ZrB2 (P6/mmm), Ca on Zr's site / optB86b-vdW on r2SCAN geometries (remark: not checked against measurements; may not be converged with the cell's size) / solution energy of Ca relative to bulk Ca and bulk Zr: 2.44 eV
HfN (Fm-3m), Cl interstitial, ground-state configuration, Cl kicks out N and occupies its site, 4 N + 6 Hf neighbours, host N off lattice sites, μ_Cl from Cl2(g) / r2SCAN+rVV10 on rescaled r2SCAN geometries (remark: not checked against measurements; the small cell strains the interstitial, raising its energy) / dissolution energy neglecting zero-point vibrations: 7.29 eV / ΔE_sol (with r2SCAN ZPE correction): 7.34 eV
NiSi (Pnma), Cd on Ni's site, rich limits set by the pure elements or spontaneous vacancies, ignoring other compounds / optB86b-vdW on r2SCAN geometries (remark: not checked against measurements) / defect formation energy of dissolved Cd, Ni-rich chemical potentials, bulk Cd reference: 3.44 eV / defect formation energy of dissolved Cd, Si-rich chemical potentials, bulk Cd reference: 2.46 eV
AuAl2 (Fm-3m), Sc substituting for Al, chemical-potential range limited by precipitation of the pure elements or by vacancies forming spontaneously, without other compounds as competing phases / optB86b-vdW on r2SCAN geometries (remark: not checked against measurements) / defect formation energy of dissolved Sc, Au-rich chemical potentials, bulk Sc reference: -0.82 eV / defect formation energy of dissolved Sc, Al-rich chemical potentials, bulk Sc reference: -0.16 eV
single Ni impurity atom in fluorosilicate glass (FSG) (SiOF) with 7% F, q = +1, EF = Eg/2 above the VBM, average of the lowest-energy sites of all cells / DD-PBE0 on r2SCAN geometries (remark: not checked against measurements; the glass is a bond-switching model) / E_sol vs. isolated Ni atom: -1.99 eV
MoSi2 (I4/mmm), H trapped at a vacancy of Mo, H next to 1 Si, including the vacancy's formation, H taken from H2 gas, removed Mo referred to the pure element / RPBE on rescaled r2SCAN geometries (remark: not checked against measurements; vacancy energies converge slowly with the cell's size in this crystal) / dissolution energy neglecting zero-point vibrations: 4.32 eV / ΔE_sol (with r2SCAN ZPE correction): 4.37 eV
TiB2 (P6/mmm), vanadium interstitial / DFT-r2SCAN (remark: not checked against measurements; may not be converged with the cell's size) / heat of solution of V from bulk vanadium: 9.94 eV
Au (Fm-3m), C interstitial, preferred site, C with 4 Au nearest neighbors, CH4 as C source and H2 as by-product / RPBE on rescaled r2SCAN geometries (remark: the same calculation in r2SCAN missed its lab check on heats of solution) / dissolution energy neglecting zero-point vibrations: 5.53 eV / ΔE_sol (with r2SCAN ZPE correction): 4.98 eV
ZrSi2 (Cmcm), Pd substituting for Zr, chemical-potential range limited by precipitation of the pure elements or by vacancies forming spontaneously, without other compounds as competing phases / DFT-r2SCAN (remark: not checked against measurements) / defect formation energy of dissolved Pd, Zr-rich chemical potentials, bulk Pd reference: 2.20 eV / defect formation energy of dissolved Pd, Si-rich chemical potentials, bulk Pd reference: 0.61 eV
TaN (P-6m2), Mn interstitial / RPBE on r2SCAN geometries (remark: not checked against measurements) / heat of solution of Mn from bulk manganese: 7.44 eV
Ta2N (P-31m), vanadium substituting for Ta / DFT-r2SCAN (remark: not checked against measurements) / solution energy of V relative to bulk V and bulk Ta: 0.19 eV
SnO2 glass, one triplet O2 molecule, most stable site in a single supercell, center 1.28 Å from the nearest unperturbed host atom, shortest guest–host distance d(O–O) = 2.34 Å / PBE0-D3(BJ) on r2SCAN+rVV10 geometries (remark: not checked against measurements; a learned potential made the glass; bonds of the glass change; the search can miss sites where the gas takes an electron or reacts) / solution energy E_sol (gas-phase reference, negative = bound): 1.25 eV
LaAlO3 glass, one He atom, at one cell's lowest site, centred 2.56 Å from the nearest atom of the undisturbed glass, closest contacts He to O 2.62 Å and He to O 2.62 Å / r2SCAN+rVV10 (remark: not checked against measurements; a learned potential made the glass) / solution energy E_sol (gas-phase reference, negative = bound): 0.16 eV / ZPE correction to the solution energy: 0.05 eV
excess La atom in non-crystalline Ta50N32O18, seeded in the largest open-volume sites and relaxed, site-averaged / RPBE on r2SCAN geometries (remark: not checked against measurements; a learned potential made the glass; the glass settled further at some sites) / heat of solution relative to bulk La: -1.74 eV
Al2SiO5 glass, one Kr atom, site of lowest insertion energy in one supercell, nearest atom of the unperturbed glass 2.47 Å from its center, tightest contact Kr–O 2.85 Å / r2SCAN on r2SCAN+rVV10 geometries (remark: not checked against measurements; a learned potential made the glass; bonds of the glass change; counted from a lower form of the glass) / solution energy E_sol (gas-phase reference, negative = bound): 1.38 eV
an extra Pt atom in amorphous Al2O3, charge +4, Fermi level at mid-gap, mean over cells' lowest sites / HSE06 on r2SCAN geometries (remark: not checked against measurements; a learned potential made the glass; charge or spin leaves the guest in some cells; an electronic state is unsure) / E_sol vs. isolated Pt atom: 3.28 eV
W (Pm-3n), substitutional La atom, most stable of the symmetry-inequivalent sites / DFT-r2SCAN (remark: not checked against measurements) / heat of solution of La from bulk lanthanum: 4.91 eV
V2AlC (P63/mmc), one B atom captured by the Al monovacancy, B coordinated by 6 V and 6 Al, vacancy formation energy included, B referenced to α-rhombohedral boron and removed Al to elemental Al / PBEsol on rescaled r2SCAN geometries (remark: not checked against measurements) / dissolution energy neglecting zero-point vibrations: 2.10 eV
TiSi (Pnma), Sb substituting for Si / RPBE on r2SCAN geometries (remark: not checked against measurements) / solution energy of Sb relative to bulk Sb and bulk Si: 1.95 eV
TiSi2 (Cmcm), Mg interstitial / PBEsol on r2SCAN geometries (remark: not checked against measurements; it pushes an atom of Si off its site) / heat of solution of Mg from bulk magnesium: 4.99 eV
Mo2N (I41/amd), Pt substituting for N / optB86b-vdW on r2SCAN geometries (remark: not checked against measurements; the host's order may not be its lowest; the perfect host can distort, which makes this less sure) / Pt impurity formation energy, referenced to bulk Pt and N2: 6.09 eV
NbSi2 (P6222), Zn substituting for Si, chemical-potential range limited by precipitation of the pure elements or by vacancies forming spontaneously, without other compounds as competing phases / DFT-r2SCAN (remark: not checked against measurements) / defect formation energy of dissolved Zn, Nb-rich chemical potentials, bulk Zn reference: 0.03 eV / defect formation energy of dissolved Zn, Si-rich chemical potentials, bulk Zn reference: 0.83 eV
CoTi (Pm-3m), one C atom captured by the Co monovacancy, C adjacent to 2 Co and 4 Ti, including the cost of creating the vacancy, diamond as C source, elemental reservoir for the removed Co / RPBE on rescaled r2SCAN geometries (remark: not checked against measurements; run without spin, though r2SCAN and PBEsol would make the crystal ferromagnetic; a site further from the vacancy may bind it more) / dissolution energy neglecting zero-point vibrations: 0.30 eV
NbAl3 (I4/mmm), Bi on Al's site, the lowest of the inequivalent sites, rich limits set by the pure elements or spontaneous vacancies, ignoring other compounds / RPBE on r2SCAN geometries (remark: not checked against measurements) / defect formation energy of dissolved Bi, Nb-rich chemical potentials, bulk Bi reference: 1.90 eV / defect formation energy of dissolved Bi, Al-rich chemical potentials, bulk Bi reference: 2.46 eV
IrAl (Pm-3m), one Br atom captured by the Al monovacancy, 8 Ir and 6 Al around the Br atom, energy to form the vacancy counted, Br2 gas as the Br source, removed Al placed in a pure Al reservoir / r2SCAN+rVV10 on rescaled r2SCAN geometries (remark: not checked against measurements; the real crystal is probably full of vacancies, unlike this ideal one) / dissolution energy neglecting zero-point vibrations: 6.94 eV / ΔE_sol (with r2SCAN ZPE correction): 6.96 eV
WC (P-6m2), Cl interstitial, preferred site, Cl chemical potential from Cl2(g) / r2SCAN+rVV10 on rescaled r2SCAN geometries (remark: not checked against measurements; the small cell strains the interstitial, raising its energy) / dissolution energy neglecting zero-point vibrations: 8.41 eV / ΔE_sol (with r2SCAN ZPE correction): 8.47 eV
Ru2Al3 (I4/mmm), one C atom captured by the Ru monovacancy, C next to 4 Ru and 1 Al, one Al atom moved from its own site to a site of Ru, including the vacancy's formation, C taken from diamond, removed Ru referred to the pure element / DFT-r2SCAN (remark: not checked against measurements) / dissolution energy neglecting zero-point vibrations: 3.83 eV
Mo2C (Pbcn), Mg substituting for Mo / optB86b-vdW on r2SCAN geometries (remark: not checked against measurements) / solution energy of Mg relative to bulk Mg and bulk Mo: 0.75 eV
excess Pd atom in non-crystalline ZrB2, seeded in the largest open-volume sites and relaxed, site-averaged / PBEsol on r2SCAN geometries (remark: not checked against measurements; a learned potential made the glass) / heat of solution relative to bulk Pd: -0.60 eV
MoP (P-6m2), B trapped at a vacancy of P, B next to 6 Mo, including the vacancy's formation, B taken from B2H6 with release of H2, removed P referred to the pure element / PBEsol on rescaled r2SCAN geometries (remark: not checked against measurements) / dissolution energy neglecting zero-point vibrations: 1.27 eV / ΔE_sol (with r2SCAN ZPE correction): 0.92 eV
TiTaN2 (I41/amd), Cr substituting for Ti, alloy with ordered site occupancies / PBEsol on r2SCAN geometries (remark: not checked against measurements) / solution energy of Cr relative to bulk Cr and bulk Ti: 3.10 eV
HfC (Fm-3m), interstitial Sb / PBEsol on r2SCAN geometries (remark: not checked against measurements; it pushes an atom of C off its site) / heat of solution of Sb from bulk antimony: 9.68 eV